First-principles data

## ordered Sr3As0.5P0.5Sb (space group Pmm2, orthorhombic)
DD-RSH-CAM results
computed bandgap energy: 1.44 eV

## TiPt3, (100) slab, thickness: approx. 8 Å
GGA-PBEsol results
WF: 4.92 eV

## Ta3C2 (11-20) surface (space group R-3m, rhombohedral), slab thickness = 6.2 Å
GGA-PBEsol results
D(E) averaged from about 0.2 eV below to about 0.2 eV above EF: 0.717 states/eV per atom

## germanium, substitutional lithium dopant (Li_Ge), doped with 6.25% lithium
r²SCAN results
average distance from the dopant site to its 4 nearest neighbors: 2.756 angstrom
lattice volume change on a per-atom basis: -0.417 %

## Pt2CuAl3 (space group P-4m2, tetragonal), neutral aluminum vacancy (V_Al) (next to 4 Pt), 24-atom supercell, elemental reference states
HSE results
remark: doubtful: it includes the strain energy of another functional's geometry
energy of formation: 2.51 eV

## ordered Cd0.25Hg0.5Zn0.25S (11-20) surface (space group P3m1, trigonal), slab thickness = 10.1 Å
HSEsol results
EA: 4.38 eV

## MgLaPt4Al2 (space group R-3m, rhombohedral), neutral native platinum interstitial (Pt_i), 32-atom supercell, elemental reference states
optB88-vdW results
remark: doubtful: it includes the strain energy of another functional's geometry
energy of formation: 0.68 eV

## Hf10MoGe5 (space group Amm2), far pair
HSE results
remark: doubtful: it includes the strain energy of another functional's geometry
pair interaction energy (negative = attractive): 0.430 eV

## Zn3S2Te (space group R3m, rhombohedral), aluminum dopant on a zinc site (Al_Zn) (next to 3 S and 1 Te), sublattice concentration 1/12
PBEsol+D3(BJ) results
substitution energy: 0.80 eV

## ordered LuAl0.25Ga0.75C (space group Cm, monoclinic)
r²SCAN results
bulk modulus B0: 115 GPa

## NiPt (space group C2/m, monoclinic)
HSE results
computed bandgap energy: 0.00 eV
experiment: Pt0.5Ni0.5 (alloy, disordered fcc, Fm-3m): band gap = 0 eV (a metal, no gap)

## Ru2Ni3Cu2 (11-20) surface (space group R-3m, rhombohedral), slab thickness = 6.5 Å
r2SCAN+rVV10 results
D(E) averaged from about 0.2 eV below to about 0.2 eV above EF: 0.964 states/eV per atom
spin polarization around the Fermi energy: -42.76 %
highest spin magnetic moment among all atomic sites: 0.916 Bohr magnetons

## Zr8Ge2C3N3 (space group P-3m1), neutral Ge vacancy, 48-atom cell
HSE12s results
D(E) averaged from about 0.4 eV below to about 0.4 eV above EF: 0.280 states/eV per atom

## FeCo6Ga5 (space group Cmmm, orthorhombic)
HSE results
D(E) averaged from about 0.4 eV below to about 0.4 eV above EF: 0.370 states/eV per atom
spin polarization around the Fermi energy: -29.29 %
highest spin magnetic moment among all atomic sites: 3.284 Bohr magnetons

## HfZr3NbN5 (space group Imm2), (010) surface, 9.0 Å film
LDA results
D(E) averaged from about 0.2 eV below to about 0.2 eV above EF: 0.325 states/eV per atom

## ordered Mg4AuCu2Al0.5Ga0.5 (space group P2/m, monoclinic)
HISS results
computed bandgap energy: 0.00 eV

## BiSO3F (space group P21/m), (100) surface, 9.1 Å film
HSEsol+SOC results
remark: doubtful: it includes the strain energy of another functional's geometry
surface energy σ: 0.12 J/m²

## Ti8C2N3 (space group C2/m)
vdW-DF2 results
D(E) averaged from about 0.4 eV below to about 0.4 eV above EF: 0.562 states/eV per atom

## Rh2ZnGe (110) surface (space group P4/mmm, tetragonal), slab thickness = 4.2 Å
r2SCAN+D3(BJ)-ATM results
D(E) averaged from about 0.2 eV below to about 0.2 eV above EF: 0.621 states/eV per atom

## Rh2AsBi (space group P21/c, monoclinic)
r²SCAN results
a-axis length: 7.766 angstrom
unit-cell parameter b: 6.551 angstrom
lattice constant c: 5.889 angstrom

## Hf2Ti6C5 (space group Cm), Ta substituting for Hf (4-fold site), 1 in 4
GGA-PBEsol results
D(E) averaged from about 0.4 eV below to about 0.4 eV above EF: 0.462 states/eV per atom

## Ti2NbGe6 (space group C222), (001) surface, 13.5 Å film
r2SCAN+D3(BJ) results
WF: 4.12 eV

## AgFeRh4AlGa (space group I-4m2)
MS1 results
remark: doubtful: it includes the strain energy of another functional's geometry
AgFeRh4Al2–AgFeRh4Ga2 mixing energy (P4/mmm endmembers as reference): -1.184 meV atom⁻¹

## Nb4WGe3 (101) surface (space group I4/mcm, tetragonal), slab thickness = 11.4 Å
LDA results
D(E) averaged from about 0.2 eV below to about 0.2 eV above EF: 0.534 states/eV per atom

## Pd4Ag3 (101) surface (space group I4/mmm, tetragonal), slab thickness = 8.3 Å
EAM (force field) results
surface energy σ: 1.43 J/m²

## Hf2NiAsP (10-10) surface (space group P63/mmc, hexagonal), slab thickness = 6.5 Å
HSE results
D(E) averaged from about 0.2 eV below to about 0.2 eV above EF: 0.202 states/eV per atom

## SrLuCuSe3 (space group Cmcm, orthorhombic), yttrium dopant on a lutetium site (Y_Lu), sublattice concentration 1/6
HSE results
computed largest eigenvalue gap in the neighborhood of the Fermi level: 1.983 eV
computed occupied-unoccupied gap: 1.983 eV

## BaPdAsO5 (space group C2/c, monoclinic), tellurium dopant on an arsenic site (Te_As), sublattice concentration 1/4
HSE results
computed occupied-unoccupied gap: 0.000 eV

## Sr2Ag6In (space group P-3m1, trigonal)
GGA-PBEsol results
bulk modulus B0: 62 GPa

## Pb2SBr2 (space group Cmcm, orthorhombic), two-dimensional structure, thickness of 2 layers
LDA results
EA: 3.46 eV

## Ti4In3 (0001) surface (space group P63/m, hexagonal), slab thickness = 11.8 Å
r²SCAN results
D(E) averaged from about 0.2 eV below to about 0.2 eV above EF: 1.151 states/eV per atom

## HfZrAg (space group P4/nmm)
GGA-PBEsol results
bulk modulus B0: 109 GPa